{"compound": "gaseous GaCl2(SMe)", "system": "name: dichloro(methanethiolato)gallium", "method": "ωB97M-V//ωB97X-D3(BJ)", "remark": "not checked against measurements", "vertical ionization energy [eV]": 9.81, "ionization energy (adiabatic) [eV]": 9.39, "vertical first electron affinity [eV]": 0.03, "adiabatic electron affinity (EA_a) [eV]": 1.49, "vertical photodetachment energy of the anion [eV]": 2.70}
{"compound": "adsorbed NH3 on the (111) surface of rhodium", "system": "cell cross-section 1.01 nm^2", "method": "r2SCAN+rVV10//rev-vdW-DF2", "remark": "the slab's lower magnetic state isn't used", "average adsorption energy per adsorbate at a coverage of 7.0 nm⁻² (negative if bound) [eV]": -0.71}
{"compound": "the reaction C2H2* → 2 CH* on Ir(111) precovered with 23.3 B per nm²", "system": "1.03 nm² cell", "method": "harmonic transition-state theory on RPBE//rev-vdW-DF2", "remark": "the surface itself rearranges; the layer rearranges into a higher form than its reference, and a lower one may exist; the saddle has no imaginary mode on a rigid slab; the search may have missed a lower arrangement of the layer", "log10 k_fwd (s⁻¹) at 200 °C": -1.3, "log10 k_fwd (s⁻¹) at 300 °C": 1.2, "log10 k_fwd (s⁻¹) at 400 °C": 3.0}
{"compound": "interstitial H in amorphous InGaZnO4", "system": "charge -1, with H bonded to In at 1.88 Å, Ga at 1.95 Å, and 2.49 Å from the nearest O", "method": "r2SCAN", "remark": "a learned potential made the glass; this method's wavenumbers just missed their lab check", "largest harmonic wavenumber of the hydrogen vibrations [cm^-1]": 1357, "net atomic charge of H from Bader analysis [e]": -0.48}
{"compound": "gaseous TaCl5(PMe3)⁺", "system": "doublet, cation of: pentachloro(trimethylphosphine)tantalum", "method": "ωB97X-D3(BJ)", "zero point energy (ZPE) [eV]": 3.311}
{"compound": "gaseous HCOOH", "system": "name: formic acid", "method": "B2GP-PLYP-D3(BJ)//ωB97X-D3(BJ)", "vertical ionization energy [eV]": 11.54, "ionization energy (adiabatic) [eV]": 11.23}
{"compound": "gas-phase ligand-exchange reaction WO2Cl2 + Si2H6 → WH(O)2Cl + SiH3SiH2Cl", "method": "PBE0-D3(BJ)//ωB97X-D3(BJ)", "remark": "not checked against measurements", "ΔH‡ (298 K, singlet path, vs. separated reactants) [kJ mol⁻¹]": 91.6}
{"compound": "cubic BAs", "space_group": "F-43m", "system": "interstitial-type Frank partial dislocation, Burgers vector 1/3⟨111⟩, line along ⟨110⟩, fault plane (111), core structure: 5/7 ring, with every atom fourfold, dipole array with cores 17 Å apart", "method": "r2SCAN", "remark": "not checked against measurements", "min. ΔV_Voronoi/V_bulk, B core [%]": -14.4, "max. ΔV/V_bulk of the atomic Voronoi cells at the B core [%]": 12.3}
{"compound": "freestanding (011)-oriented monoclinic HfO2 (P21/c) thin film with a thickness of 8 cation layers", "system": "1 × (O → NH) per face per cell, cell area 37 Å²", "method": "PBEsol on r2SCAN+rVV10 geometries", "remark": "not checked against measurements; sensitive to the arrangement of H", "magnitude of the vacuum-level step across the film [eV]": 0.00}
{"compound": "rock-salt GaN co-doped with 8.33 at.% Zn and 8.33 at.% Hf (cation basis)", "system": "unstressed, disorder represented by a single Ga40Zn4Hf4N48 quasirandom cell", "method": "HSE06 on r2SCAN+rVV10 geometries", "remark": "the same calculation in r2SCAN+rVV10 missed its lab check", "energy difference from the wurtzite phase, E − E_wurtzite [meV per formula unit]": 748.8}
{"compound": "amorphous indium gallium oxide with an atomic In:Ga ratio of 1:2", "system": "Ga atom (bonded to 5 O; 3.97 Å from the defect) at an O vacancy holding one H (charge -1; as H on metal; the missing O was bonded to 4 Ga; nearest metals Ga at 1.7 Å, Ga at 2.0 Å, Ga at 2.2 Å, Ga at 2.2 Å and Ga at 3.3 Å)", "method": "r2SCAN", "remark": "not checked against measurements; a learned potential made the glass; it may ionize in a larger cell; metals trap two of the electrons, and in HSE06 such forms are almost never as stable as charge +1; without the cell's charged background, about 0.2 eV higher per unit of positive charge; with the core hole its sign may differ", "initial-state Ga 1s core-level binding energy shift relative to the Ga average in the defect-free film [eV]": 0.04, "initial-state chemical shift of the Ga 1s XPS binding energy from the same atom's defect-free value [eV]": -0.07}
{"compound": "aqueous cleavage of the Sn-O bond of Sn(CH3)(OH)2-OSn(OH)2CH3 (a cluster model of a tin-oxo resist) by HF2⁻", "system": "3 additional explicit waters, etchant concentration 1 mol/L, via initial coordination of the entering group to the metal", "method": "ωB97M-V/SMD//B3LYP-D4", "remark": "this method missed its lab check; includes the metal's uptake of water; the metal may hold too few waters; forms with a further bridge, which can be much lower, were left out", "ΔG(TS4) vs. separated reactants (Sn–O cleavage, 25 °C) [kJ mol⁻¹]": -22.8, "Gibbs free energy of the product complex relative to the separated reactants at 25 °C [kJ mol⁻¹]": -43.5}
{"compound": "Si–O bond cleavage in Si(OSiH3)2(OCH3)-OSiH3 (a cluster model of SiO2) by HF together with H3O⁺ in aqueous solution", "system": "3 additional explicit water molecules, 1 M preassociated etchant, associative pathway", "method": "r2SCAN-D4/SMD//B3LYP-D4", "remark": "this method missed its lab check; the change with temperature is unreliable", "common logarithm of the transition-state theory (TST) rate per bond per second with 1 molar pre-associated etchant at 80 °C": 2.1}
{"compound": "a 3-atom Mo cluster on α-cristobalite SiO2(101) with 2.4 OSiMe3 and 2.4 OH per nm²", "system": "lowest heaped or upright form", "method": "r2SCAN+rVV10", "remark": "may include a change of the surface itself; an atom lies within the surface", "shortest Mo-Mo bond length in the cluster [Å]": 2.08, "minimum distance to surface H atoms [Å]": 2.20, "cluster charge by Bader (QTAIM) partitioning [e]": 0.26, "Hirshfeld net spin population N↑ − N↓ of the cluster [μB]": 1.8, "metal–support adhesion energy of the whole cluster, with the free cluster held in its adsorbed shape (positive if bound) [eV]": 1.64}
{"compound": "[ZrCl4(H2O)2] (solvent: water)", "system": "octahedral structure, 2S + 1 = 1", "method": "ωB97M-V/SMD//B3LYP-D4 with no outer waters", "highest occupied orbital eigenvalue εH [eV]": -10.561, "E_LUMO (possibly a diffuse state) [eV]": -0.107, "continuum solvation energy [kJ mol⁻¹]": -131.8, "molecular dipole moment [D]": 13.47}
{"compound": "Si + Te system (two neutral atoms in free space)", "system": "putative electronic ground state", "method": "scalar-relativistic r2SCAN", "E_HOMO at R = 0.25 Å [eV]": -5.13, "E_HOMO at R = 0.3 Å [eV]": -6.28, "E_HOMO at R = 0.35 Å [eV]": -2.01, "E_HOMO at R = 0.4 Å [eV]": -1.26, "E_HOMO at R = 0.45 Å [eV]": -2.02, "E_HOMO at R = 0.5 Å [eV]": -1.73}
{"compound": "cleavage of iodine from surface-bound SiICH3, with SiCH3 and I both staying adsorbed, on Mo3Si(110) terminated by silicon", "method": "optB88-vdW//rev-vdW-DF2", "remark": "not checked against measurements", "reaction energy with each species adsorbed separately [eV]": -0.12}
{"compound": "am-Ga2O3", "system": "Ga atom (bonded to 4 O at 1.82 to 1.91 Å), quenched structure 1, no defects", "method": "HSE06 on r2SCAN geometries", "remark": "such values missed their lab check; a learned potential made the glass", "C_Q (e²qQ/h) of ⁷¹Ga [MHz]": 14.7}
{"compound": "clean W(110) surface", "system": "C atom (in C8H8O2Ru; bonded to O and Ru, and to 3 W of the surface; one of 2 alike) of reacted tricarbonyl(1,3-cyclohexadiene)ruthenium (split into C8H8O2Ru (on W) and CO (on W)), adsorbate coverage of 0.88 per nm²", "method": "r2SCAN+rVV10", "remark": "other products may be lower", "bond distance R(C–O) [Å]": 1.33, "bond distance R(C–Ru) [Å]": 2.05, "shortest C–W bond length to the surface [Å]": 2.13, "longest C–W bond length to the surface [Å]": 2.31, "vertical distance above the highest heavy atom of the adsorbate-free surface [Å]": 1.5}
{"compound": "bcc Mo(110) / 4 atomic planes of fcc Rh(111) / bcc Mo(110) junction", "system": "stacking sequence from the bottom, 5:6:5 surface-cell match, coherency strain at most 2.8%, relative azimuthal rotation of close-packed rows between neighbours 19° then 19°", "method": "r2SCAN", "remark": "this method missed its lab check; an idealized interface; it has moments that may be an artifact", "Wad of the Rh/upper Mo interface [J m⁻²]": 4.84}
{"compound": "cobalt at the coincidence-lattice interface of iridium (111) with the titanium-terminated (111) face of TiN", "system": "areal solute density 1/1.02 nm⁻², commensurate 16:13 surface cells, θ = 13.9°, ε(TiN) = 0.8%, 0.8%", "method": "PBEsol", "remark": "not checked against measurements; an idealized interface, with no sites tried inside the TiN", "solute segregation energy to the lowest-energy site from a substitutional site in bulk Ir (negative if bound) [eV]": -0.15}
{"compound": "SiHCH3(ads) → SiCH3(ads) + H(ads) on CoSi(100) with mixed Co/Si termination", "method": "harmonic transition-state theory on optB88-vdW//rev-vdW-DF2", "remark": "the same calculation in rev-vdW-DF2 missed its lab check on barriers", "log10 k_fwd (s⁻¹) at 200 °C": 10.4, "log10 k_fwd (s⁻¹) at 300 °C": 11.0, "log10 k_fwd (s⁻¹) at 400 °C": 11.4}
{"compound": "bare Ru(0001)", "system": "C atom (bonded to 2 H and C, and to 3 Ru of the surface) of intact adsorbed (2,4-dimethylpentadienyl)(ethylcyclopentadienyl)ruthenium, coverage 0.99 per nm²", "method": "r2SCAN on r2SCAN+rVV10 geometries", "remark": "partly dissociated, with a bond stretched by over 18%", "Bader effective charge of carbon in the ground state [e]": -0.34, "Q_Bader of C (final state, incl. core-hole charge) [e]": -1.09, "ΔN_Bader of the adsorbate (core-hole state minus ground state, overestimates charge transfer)": 0.87}
{"compound": "α-MoTe2", "system": "aluminum-on-molybdenum substitution", "method": "HSE06", "remark": "not checked against measurements", "most positive stable charge [e]": 1, "lowest value of q among the stable charge states [e]": -2}
{"compound": "a regular O atom near the interface of amorphous Al2O3 on amorphous InGa3Zn2O8", "system": "0.4 Å into the amorphous Al2O3 from interface 2, total charge +1, reaction: O-H → H on another O, sought towards the channel's middle", "method": "r2SCAN", "remark": "one path at one site in one model; the start is hardly a minimum; not checked against measurements", "Ea (forward) [eV]": 0.00, "reaction energy [eV]": -0.90}
{"compound": "the reaction Ir(CH2CHCH)(CO)3* → Ir(CO)3* + CH2CHCH* on Al/Ir-terminated IrAl(110)", "method": "rev-vdW-DF2", "remark": "this method puts whole depositions too far uphill", "reaction energy with each species adsorbed separately [eV]": -0.29}
{"compound": "gaseous SiCl(NCO)", "system": "name: chloro(isocyanato)silicon", "method": "ωB97M-V//ωB97X-D3(BJ)", "Si 3p component of the MO hosting the attached electron after geometry relaxation of the anion [%]": 84, "Cl 3p component of the MO hosting the attached electron after geometry relaxation of the anion [%]": 6, "RMS radius of the excess-electron orbital in the relaxed anion [Å]": 2.1}
{"compound": "thermal ALD of NiAl on Al/Ni-terminated NiAl(110) using Ni(CO)4 and then AlH(CH3)2", "system": "doses: 10 Pa for 2 s then 100 Pa for 10 s, with 5 s purges", "method": "a mean-field microkinetic model on optB88-vdW//rev-vdW-DF2 (worse than guessing on published processes)", "remark": "this model missed its lab check; growth from the precursor alone may be false; the model has no sink for the precursor's carbon, so any that stays limits growth; saturation is unsure, as dense layers rebuild the surface; no growth of NiAl, with solid C favoured; that may be false, as this functional puts deposition too far uphill; not yet steady", "net Al deposition per ALD cycle at 200 °C [atoms/nm²]": 0.10, "net Ni deposition per ALD cycle at 200 °C [atoms/nm²]": 0.11}
{"compound": "monoclinic P21/c Hf0.5Zr0.5O2 with 6.25% cation-site Sc doping and 1.56% of O sites vacant for charge compensation", "system": "coherent with the (001) plane of the polar phase at -2% biaxial strain, in its own most stable orientation, one SQS supercell (Hf15Zr15Sc2O63)", "method": "LDA", "remark": "not checked against measurements", "εr^S (static, mean)": 17.4, "zero-frequency out-of-plane permittivity, strain-clamped, with the long axis along the film normal and an in-plane twofold axis": 15.0, "tr(ε∞)/3": 5.13, "lowest eigenvalue of the clamped static dielectric tensor": 14.8, "intermediate principal static dielectric constant (strain-clamped)": 18.2, "highest principal static relative permittivity at constant strain": 19.1}
{"compound": "aqueous cleavage of the B-N bond of B(OH)2-NHBH2 (a cluster model of boron nitride) by water (helped by H3PO4)", "system": "3 additional explicit H₂O, etchant at 1 mol L⁻¹, associative reaction path", "method": "PBE0-D3(BJ)/SMD//B3LYP-D4", "remark": "this method missed its lab check", "ΔG‡ at 25 °C (maximum rise in G from the reactants or any prior minimum) [kJ mol⁻¹]": 71.8, "common logarithm of the transition-state theory (TST) rate per bond per second in 1 molar etchant at 25 °C": 0.2}
{"compound": "α-Al2O3", "space_group": "R-3c", "system": "rhodium-on-aluminum substitution, spin state with total moment 0 μB for defect charge 0 and 1 μB for defect charge -1", "method": "DD-r2SCAN", "remark": "such barriers missed their lab check, and real ones can be far lower", "electron capture barrier from Marcus theory (initial charge state 0) [eV]": 0.81}
{"compound": "O vacancy with 2 neighboring O replaced by 2 N, near the a-HfO2/a-InGaZn4O7 interface", "system": "0.6 Å into the a-InGaZn4O7 from interface 1", "method": "HSE06", "remark": "one site in one model; a nearby site is lower; a lower state of another sort isn't counted; includes a wider rearrangement of the stack; a lower structure may be missing; the defect moves or rebonds away from this site; not checked against measurements", "E_pass (N2 and O2 molecular references, < 0 if exothermic) at EF = E_midgap of amorphous InGaZn4O7 [eV]": 6.51}